r2SCAN run on Y6NbO12 (yttrium niobium oxide) in R-3, #148 finished: m_n* parallel to the (001) plane = 5.9 mₑ, electron effective mass along the c axis = 8.5 mₑ
r2SCAN run on Y-Pt-Ga compound Y4PtGa12 in Im-3m, #229 finished: bare conduction-electron plasma energy E_p = 3.66 eV, first (lowest) plasmon energy = 14.61 eV, −ε_1/ε_2 at 633 nm = 0.20, solar absorptance at zero transmittance = 34 %, VLT (10 nm film) = 17 %, mean imaginary part of the interband dielectric function from 800 to 2500 nm = 58